First-principles data

DFT (PBEsol) gives VZnAgO4 (space group I-4) a lowest zone-center optical phonon frequency (negative if imaginary) of 57.62 cm^-1.
MACE-MPA-0 (machine-learned potential) gives Al2NbHf3C2 (space group P3m1) a lowest zone-center optical phonon frequency (negative if imaginary) of 54.48 cm^-1.
MACE-MPA-0 (machine-learned potential) predicts that VRb2Cl4Br2 (space group I4/mmm) has a lowest zone-center optical phonon frequency (negative if imaginary) of 17.92 cm^-1.
PET-OMat-S (machine-learned potential) gives ScIrCoGa (space group F-43m) a lowest zone-center optical phonon frequency (negative if imaginary) of 161.8 cm^-1.
r2SCAN meta-GGA gives Sc3Mn2PdGe3 (space group Amm2) (remark: not the ground state; doubtful) a lowest zone-center optical phonon frequency (negative if imaginary) of 93.47 cm^-1.
PET-OMAD-S (machine-learned potential) predicts that pentacopper silicide (space group P-62m) has a lowest zone-center optical phonon frequency (negative if imaginary) of 115.8 cm^-1.
DFT (PBEsol) gives Mg2LaZn2 (space group I4/mmm) a lowest zone-center optical phonon frequency (negative if imaginary) of 95.31 cm^-1.
rVV10 gives InSbSTe2 (space group Pm) a lowest zone-center optical phonon frequency (negative if imaginary) of 34.41 cm^-1.
r2SCAN meta-GGA gives YNi4Ga2Al (space group R-3m) a lowest zone-center optical phonon frequency (negative if imaginary) of 89.99 cm^-1.
PET-OMat-S (machine-learned potential) gives Co2Ni8Zn (space group C2/m) a lowest zone-center optical phonon frequency (negative if imaginary) of 145.0 cm^-1.
DFT (PBEsol) gives potassium germyl (space group P2_1/m) a lowest zone-center optical phonon frequency (negative if imaginary) of 63.73 cm^-1.
SevenNet-0 (machine-learned potential) predicts that Ru2Y4Mg3 (space group P2/m) has a lowest zone-center optical phonon frequency (negative if imaginary) of 74.75 cm^-1.